crystal & space group & functional & remark & energy of mixing from SiGe3S8 and Sn3SiS8 in the C2 structure [meV/atom] \\
\hline
Sn2SiGeS8 & C2 & r2SCAN+rVV10 & doubtful: it includes the strain energy of another functional's geometry & -7.029 \\